r2SCAN+rVV10 gives B33 NiZr an atomization energy per atom of 5.90 eV per atom. Measurements on it find a cohesive energy of 5.88 eV per atom (B33 (CrB type)).

AFQMC gives rock-salt AgCl in Fm-3m (on the r2SCAN structure) an atomization energy per atom of 2.79 eV per atom. As measured, it has a cohesive energy of 533.3 kJ/mol (enthalpy of atomisation at 298 K).

r2SCAN predicts that CsCl-type PdLu in No. 221 has an atomization energy per atom of 5.14 eV per atom.

r2SCAN gives A15 SnNb3 in No. 223 an atomization energy per atom of 5.83 eV per atom.

r2SCAN predicts that face-centered cubic Al has an atomization energy per atom of 3.60 eV per atom. In experiments on it, the cohesive energy is 78 kcal/mol, or 3.38 eV per atom (298 K).

r2SCAN predicts that Heusler MnRu2Si in No. 225 has an atomization energy per atom of 5.68 eV per atom.

RPA gives β-AuTi3 in No. 223 (using the r²SCAN-relaxed structure) an atomization energy per atom of 4.59 eV per atom.

r2SCAN predicts that CuHgSe2O6 in No. 14 has an atomization energy per atom of 3.39 eV per atom.

r2SCAN+rVV10 gives CuBiOSe in No. 129 an atomization energy per atom of 3.82 eV per atom.

diffusion Monte Carlo predicts that stolzite (WPbO4) (using the r²SCAN-relaxed structure) has an atomization energy per atom of 5.67 eV per atom.

r2SCAN predicts that SnAu2K2S4 in No. 2 has an atomization energy per atom of 3.41 eV per atom.

r2SCAN+rVV10 gives La3Se4 in I-43d an atomization energy per atom of 5.68 eV per atom.

r2SCAN predicts that B2 AlNi in No. 221 has an atomization energy per atom of 4.80 eV per atom.

r2SCAN+rVV10 predicts that B20 AlPt has an atomization energy per atom of 6.02 eV per atom.

r2SCAN+rVV10 gives hexagonal Sc3In in P63/mmc an atomization energy per atom of 4.21 eV per atom.

AFQMC gives orthorhombic BaBr2 (structure relaxed with r2SCAN+rVV10) an atomization energy per atom of 4.15 eV per atom. In the lab, it shows a cohesive energy of 4.04 eV per atom (heats of formation).

r2SCAN+rVV10 gives GdAs in No. 225 an atomization energy per atom of 5.44 eV per atom.

diffusion Monte Carlo predicts that o-SiP (structure relaxed with r2SCAN+rVV10) has an atomization energy per atom of 4.14 eV per atom.

r2SCAN predicts that SnSr2Se5 in No. 18 has an atomization energy per atom of 3.81 eV per atom.

r2SCAN predicts that Ba3GeS5 in Pnma has an atomization energy per atom of 4.61 eV per atom.

r2SCAN+rVV10 gives chernovite-(Y) (YAsO4) an atomization energy per atom of 5.81 eV per atom.

RPA gives InMnNi2 in No. 225 (using the r²SCAN-relaxed structure) an atomization energy per atom of 3.58 eV per atom.

r2SCAN gives ZnBi2B2O7 in No. 32 an atomization energy per atom of 5.09 eV per atom.

r2SCAN predicts that 2H-ZnS has an atomization energy per atom of 3.19 eV per atom. In the lab, ZnS (β, F-43m) shows a cohesive energy of 3.17 eV per atom (298 K).

r2SCAN gives Cd2SnO4 in Pbam an atomization energy per atom of 3.92 eV per atom.

r2SCAN gives Fe14Y2B in No. 136 an atomization energy per atom of 4.78 eV per atom.

RPA predicts that Au2Zr in No. 139 (using the r²SCAN-relaxed structure) has an atomization energy per atom of 4.76 eV per atom.

r2SCAN predicts that NiMn in No. 123 has an atomization energy per atom of 4.23 eV per atom.

r2SCAN predicts that α-CdSO4 in No. 31 has an atomization energy per atom of 4.07 eV per atom.

r2SCAN+rVV10 predicts that Ba2RbP5O15 in No. 7 has an atomization energy per atom of 5.57 eV per atom.

r2SCAN+rVV10 gives dhcp La in No. 194 an atomization energy per atom of 4.23 eV per atom. When it is measured, the cohesive energy is 103 kcal/mol.

r2SCAN gives Au2Nb in No. 191 an atomization energy per atom of 4.56 eV per atom.